Calculated properties

Calculations on the reaction HfCp2Cl2 → Hf(C5H5)2Cl* + Cl* (HfCp2Cl2 = dichlorobis(cyclopentadienyl)hafnium) on bare Ru(0001) (1.01 nm² cell) with RPBE//r2SCAN+rVV10 (remark: not checked against measurements; other bonds change too) yield a reaction energy (from the separated reactants to the adsorbed products) of 0.62 eV.
Calculations on the electron-induced heterolytic cleavage IrO₂Br₂ → IrOBr₂⁺ + O⁻ in the gas phase with ωB97M-V//ωB97X-D3(BJ) (remark: not checked against measurements) yield a thermochemical threshold energy at 0 K of 11.03 eV.
Calculations on B-O cleavage by aqueous HF₂⁻ etchant in a BF₂-OSi(OH)₃ cluster model of BSG (borosilicate glass) (extra explicit waters: 3, etchant: 1 M, mechanism: associative) with ωB97M-V/SMD//B3LYP-D4 (remark: this method missed its lab check; rough, as its top isn't a saddle; a lower path may exist) yield a Gibbs energy barrier at 25 °C (largest rise from the reactants or any minimum reached first) of 112.4 kJ/mol, a log10 of the Eyring rate per bond in s⁻¹ (25 °C, 1 mol/L of etchant) of -6.9 and a log10 of the second-order Eyring rate constant per bond in L mol⁻¹ s⁻¹ (25 °C, dilute limit) of 5.4.
Calculations on an ordered monolayer of the thiol C12H26S (R-SH → RS* + ½ H2, R = dodecyl) on clean Mo(110) (3.58 molecules/nm², 1 per cell) with rev-vdW-DF2 (remark: this kind of calculation missed its lab check; such changes were mostly too negative) yield a change in work function on coating of -1.60 eV.
Calculations on a Ga atom (neighbours O at 1.87, 1.88, 2.02, 2.03 and 2.09 Å; nearest metal In at 3.03 Å; 2.71 Å from the defect) at interstitial H (charge +1; as a hydroxyl; nearest metals In at 2.5 Å, In at 2.7 Å, In at 2.7 Å, Ga at 2.7 Å and Ga at 2.8 Å) in amorphous InGaZnO4 with HSE06 ΔSCF on r2SCAN geometries (remark: not checked against measurements; a learned potential made the glass; without the cell's charged background, about 0.2 eV higher per unit of positive charge) yield a core-level Ga 2p binding-energy shift (relative to its element's mean in the defect-free film) of 0.51 eV.
With PBEsol on r2SCAN geometries, we obtain for the recoil ejection of Br from the surface of initially bare Si(100), with buckled dimers (p(2×2)), then modified (added HBr: 1.7 per nm²) (kick along the outward normal to the Br atom, which has 1 Br-Si bond to the surface and is outermost, 1.18 nm² cell at 0 K) (remark: the same calculation in r2SCAN missed its lab check on differences between elements' cohesive energies) a frozen-atom removal energy (to take neutral Br far away with every atom frozen) of 3.83 eV.
Calculations on polar orthorhombic HfO₂ (space group Pca2₁) ((011) film, 0% biaxial strain, homogeneous switching with exchange of the polar and spacer layers) with r2SCAN+rVV10 yield a mean travel of the anions relative to the cations of 0.572 Å and an effective charge of an anion over its travel of -1.95 e.
Calculations on the reaction O-H* + MoF6 → O-MoF5* + HF on amorphous MoO₃ with 4.1 OH/nm² (model of the native oxide on Mo) (1.46 nm² supercell) with r2SCAN+rVV10 (remark: this method missed its lab check on barriers; a higher saddle may lie on the way; an unconfirmed saddle; one patch of a glass that a learned potential made) yield an activation barrier (from the adsorbed state) of 1.14 eV and a transition-state energy (relative to the separated reactants) of 0.65 eV.
Calculations on the TiN/o-Hf₀.₅Zr₀.₅O₂/TiN stack in short circuit ((001)-oriented Pca2_1 film, Ti-terminated (111) electrodes) (8 cation planes thick, ordered alloy, rock-salt TiN strained to fit the film, abrupt single-domain model, polarization counted from cubic fluorite, polarized from bottom to top, with one O vacancy between cation planes 6 and 7 from the bottom, on a site that is fourfold in the bulk, one per 79 Å², neutral cell) with spin-polarized r2SCAN+rVV10 on geometries relaxed without spin (remark: not checked against measurements; the film became distorted at an interface) yield a vacancy formation energy (relative to O2 at 0 K, uncorrected) of 6.16 eV.
With r2SCAN-D4/SMD//B3LYP-D4, we obtain for the aqueous oxidation of the Ge-H bond of Ge(SiH3)F2-H (a cluster model of SiGe) by H2O2 (3 further explicit waters, etchant at 1 mol/L, multistep oxidation) (remark: this method missed its lab check) a Gibbs energy of the reactant complex relative to the separated reactants (25 °C) of 17.3 kJ/mol, a Gibbs energy of the intermediate relative to the separated reactants (adduct, 25 °C) of 28.9 kJ/mol, a Gibbs energy of the second transition state relative to the separated reactants (H-O forms, Ge-H breaks and O-O breaks, 25 °C) of 82.1 kJ/mol and a Gibbs energy of the product complex relative to the separated reactants (25 °C) of -367.3 kJ/mol.
With TASK, we obtain for interstitial H near the interface of amorphous Al2O3 on amorphous InGa3Zn2O8 (1.3 Å into the amorphous InGa3Zn2O8 from interface 2, bonded to 1 O at charge +1, bonded to 1 Ga + 1 In at charge -1) (remark: one site in one model; shallow levels aren't counted) a stable charge across the gap of amorphous InGa3Zn2O8 of 1 e.
With transition-state theory on r2SCAN+rVV10, we obtain for one H2 molecule in densified a-SiO₂ (remark: not checked against measurements; the glass is a bond-switching model; uncertain by an order of magnitude or more; a real film may be far more permeable) a log10 of the permeability in mol/(m s Pa) (dilute gas, 25 °C, median over 5 cells) of -27.0, a log10 of the permeability in mol/(m s Pa) (dilute gas, 200 °C, median over 5 cells) of -21.9, a log10 of the permeability in mol/(m s Pa) (dilute gas, 400 °C, median over 5 cells) of -19.2 and a log10 of the permeability in mol/(m s Pa) (dilute gas, 900 °C, median over 5 cells) of -16.5.
With r2SCAN+rVV10, we obtain for tetragonal (P42/nmc) ZrO2 with Al on 6.25% of the cation sites, compensating vacancies on 1.56% of the O sites and uncompensated vacancies on 3.12% of the O sites (stress-free, one quasi-random Zr30Al2O61 cell) (remark: not checked against measurements) a mean optical permittivity of 5.41.
Calculations on the Sc adatom on Al-terminated L12 Al3Sc(210) (unreconstructed surface, lowest-energy termination) with r2SCAN meta-GGA (remark: not checked against measurements; uses lower magnetic states in which it wasn't relaxed; this ideal face wouldn't be stable in equilibrium) yield an effective formation energy (against the bulk, stoichiometric crystal at 300 °C) of -0.06 eV.
With r2SCAN with semicore states, we obtain for a Ga atom (bonded to 5 O at 1.89 to 2.00 Å) in amorphous oxide of In and Ga in the atomic ratio 1:2 (sample 1, generated by quenching, no defect introduced) (remark: such values missed their lab check; a learned potential made the glass) a quadrupole coupling C_Q of ⁷¹Ga of 22.1 MHz.
Calculations on As on the N site in beta-trisilicon tetranitride (P6₃/m) (charge -1, spin 1/2, on the N site with 3 Si at a mean 1.74 Å, about C1 symmetry, nucleus: Si with 4 N at 1.71 to 1.74 Å, 3.2 Å from the atom with the most spin) with r2SCAN on HSE06 geometries (remark: this charge is never the stable one; the isotropic part lacks core polarization) yield an isotropic ²⁹Si hyperfine coupling a of -125 MHz and an axial ²⁹Si hyperfine coupling b (A∥ = a + 2b) of -6.99 MHz.